Computed values

According to DFT (r2SCAN), Hf₂HgLuN₂(202̄3) surface (P6₃/mmc) has a surface energy σ of 1.80 J/m2.
At the DFT (r2SCAN) level, the (100) surface of LiAl5O2N4 (P2/m) shows a surface energy σ of 1.30 J/m2.
According to r²SCAN+rVV10, the (111) surface of Cs3Ga7Ge6As4 (F-43m) has a surface energy σ of 0.63 J/m2.
At the DFT (r2SCAN) level, the (112) surface of Sc7Pd40BeSn8 (I4/mmm) shows a surface energy σ of 1.58 J/m2.
According to DFT (r2SCAN), Al₇Au₃Ca(213̄1) surface (R3̄c) has a surface energy σ of 1.16 J/m2.
According to r²SCAN+rVV10, Mg₄O₅Zn(3 1 0) surface (I4/m) has a surface energy σ of 1.22 J/m2.
At the r²SCAN+rVV10 level, BeHgTe₃Zn(1 1 0) surface (Pmn2₁) shows a surface energy σ of 0.40 J/m2.
At the r²SCAN+rVV10 level, Ir₂Pb₃S₃(112̄0) surface (R3̄) shows a surface energy σ of 0.91 J/m2.
At the DFT (r2SCAN) level, Ga₂Ir₂La(1 0 3) surface (P4/nmm) shows a surface energy σ of 1.43 J/m2.
According to DFT (r2SCAN), CuNaSeSnTe(1 0 1) surface (Pnma) has a surface energy σ of 0.18 J/m2.
At the DFT (r2SCAN) level, Hf₁₁N₁₅(1 0 1̄) surface (C2/m) shows a surface energy σ of 1.24 J/m2.
At the r²SCAN+rVV10 level, LiNaSc₂Te₄(011̄5) surface (R3̄m) shows a surface energy σ of 0.50 J/m2.
At the DFT (r2SCAN) level, OsPdRe₃Ti₅(1 0 3) surface (P4/mmm) shows a surface energy σ of 2.91 J/m2.
According to r²SCAN+rVV10, BaCuInS₃(1 1 1) surface (Pna2₁) has a surface energy σ of 0.51 J/m2.
At the r²SCAN+rVV10 level, Li₂O₆PbTe(0 1 2) surface (Pnn2) (remark: may be polar) shows a surface energy σ of 1.27 J/m2.
At the r²SCAN+rVV10 level, the (011) surface of Ba5Bi2O2 (Pnma) shows a surface energy σ of 0.61 J/m2.
At the DFT (r2SCAN) level, GaMg₁₁S₄Se₈(1 0 0) surface (P1) shows a surface energy σ of 0.53 J/m2.
At the r²SCAN+rVV10 level, AgAl₃(0001) surface (P6₃/mmc) (remark: perhaps lowered by a distortion) shows a surface energy σ of 0.68 J/m2.
At the DFT (r2SCAN) level, AlIn₃O₆(123̄2) surface (R3̄) shows a surface energy σ of 1.47 J/m2.
According to r²SCAN+rVV10, the (112) surface of LiCu2PSe4 (I-4) has a surface energy σ of 0.47 J/m2.
At the r²SCAN+rVV10 level, Ag₂SbTb₅(1 0 1) surface (Pna2₁) shows a surface energy σ of 1.33 J/m2.
At the DFT (r2SCAN) level, MnO₆PdTe(0001) surface (P3̄1c) shows a surface energy σ of 0.76 J/m2.
According to DFT (r2SCAN), As₅Ho₃O₁₂(32̄1̄2) surface (R3) (remark: perhaps lowered by a distortion) has a surface energy σ of 0.71 J/m2.
According to r²SCAN+rVV10, the (122) surface of VMnP (P-62m) has a surface energy σ of 2.09 J/m2.
According to DFT (r2SCAN), a (101̄7) slab of thallium indium disulfide (TlInS₂) (R3̄m) has a surface energy σ of 0.27 J/m2.
According to DFT (r2SCAN), Ca₂GaO₆Ta(0 1 0) surface (P2₁/c) (another cut) has a surface energy σ of 1.47 J/m2.
At the DFT (r2SCAN) level, Ac₂O₇Te₂(1 0 0) surface (Fd3̄m) (remark: perhaps lowered by a distortion) shows a surface energy σ of 0.32 J/m2.
At the r²SCAN+rVV10 level, BeCdS₂(1 1 0) surface (I4̄2d) shows a surface energy σ of 0.69 J/m2.
According to DFT (r2SCAN), O₅Sr₄(1 1 1) surface (P4/mmm) has a surface energy σ of 0.64 J/m2.
At the DFT (PBEsol) level, LaPd₃Si(1 0 0) surface (P4mm) shows a surface energy σ of 1.46 J/m2.
According to DFT (r2SCAN), a (0 1 2) slab of dichromium boride (Cr₂B) (Fddd) has a surface energy σ of 3.29 J/m2.
According to DFT (r2SCAN), the (211) surface of LiTa3Os4 (I41/amd) has a surface energy σ of 3.20 J/m2.